{"formula": "reaction SiCH3* → CH3* + Si* on Sc/Si-terminated ScSi(010) (axes c < a < b)", "xc": "r2SCAN+rVV10//rev-vdW-DF2", "remark": "not checked against measurements", "reaction energy (each species adsorbed separately) [eV]": -0.42}
{"formula": "dissociation of adsorbed SiI3OCH(CH3)2 into adsorbed CH3CH(CH3)O and SiI3 on Si-terminated C49 TiSi2(021) (lattice parameters a < c < b)", "xc": "r2SCAN+rVV10//rev-vdW-DF2", "remark": "not checked against measurements; the surface itself rearranges; an adsorbate has partly split", "reaction energy (each species adsorbed separately) [eV]": -1.57}
{"formula": "bare Si0.5Ge0.5(100) surface, buckled-dimer p(2×2) phase", "case": "etch step (*Ge)2(*SiCl)GeCl → the surface without it + GeCl2(g) (GeCl2 leaving, with its neighbour's Cl; once the site has reacted with 1 Cl2), cell area 1.22 nm²", "xc": "RPBE//r2SCAN+rVV10", "remark": "not checked against measurements; one random arrangement of the alloy; other bonds change too", "reaction energy (to the separated products, at the best site found) [eV]": 3.12}
{"formula": "SrTiO3 in non-crystalline form", "case": "reaction Sr-O + H2 → Sr-H + H-O of one molecule with one Sr-O bond, one representative site: d(Sr–O) = 2.36 Å, attacked Sr neighbors 8 O, leaving O neighbors 1 Ti + 3 Sr, ∠Sr–O–X = 102°, 110°, 118° from this bond", "xc": "r2SCAN on r2SCAN+rVV10 geometries", "remark": "the same calculation in r2SCAN+rVV10 missed its lab check on reaction energies; a learned potential made the glass; other bonds change too; the search is unsure in glasses with a metal; reducing the cations instead may be far more favourable; the attacked bond doesn't fully break", "reaction energy (from the free gas and the empty glass, negative if favourable) [eV]": 1.58}
{"formula": "Zr2Al2O7 in non-crystalline form", "case": "reaction Zr-O + HBr → Zr-Br + H-O of one molecule with one Zr-O bond, for one 2.17 Å Zr–O linkage taken as typical, its attacked Zr having 8 bonds to O and its outgoing O having 1 to Al and 2 to Zr, at 97° and 112° to the linkage", "xc": "rev-vdW-DF2 on r2SCAN+rVV10 geometries", "remark": "the same calculation in r2SCAN+rVV10 missed its lab check on reaction energies; a learned potential made the glass; other bonds change too; the search is unsure in glasses with a metal; the molecule splits at another bond first; the attacked bond doesn't fully break", "reaction energy (from the free gas and the empty glass, negative if favourable) [eV]": 2.38}
{"formula": "HCN* dissociation to CN* + H* on the (110) face of Al-terminated D0₂₃ (ZrAl3-type) ZrAl3", "xc": "optB88-vdW//rev-vdW-DF2", "remark": "not checked against measurements", "reaction energy (each species adsorbed separately) [eV]": 0.27}
{"formula": "amorphous GeSe2", "case": "reaction Ge-Se + HF → Ge-F + H-Se of one molecule with one Ge-Se bond, at one 2.44 Å bond picked for a low transition state, with the attacked Ge bonded to 2 Se, and the leaving Se to 2 Ge at an angle of 94° to the bond", "xc": "r2SCAN+rVV10", "remark": "this method missed its lab check on reaction energies; a learned potential made the glass; the attacked bond doesn't fully break", "reaction energy (from the free gas and the empty glass, negative if favourable) [eV]": 0.06}
{"formula": "cyclo[CH(O)CHCH2CH2CHCH]* + * → cyclo[CH(O)CHCHCH2CHCH]* + H* over Ir(100)", "xc": "optB88-vdW//rev-vdW-DF2", "remark": "not checked against measurements", "reaction energy (each species adsorbed separately) [eV]": -0.48}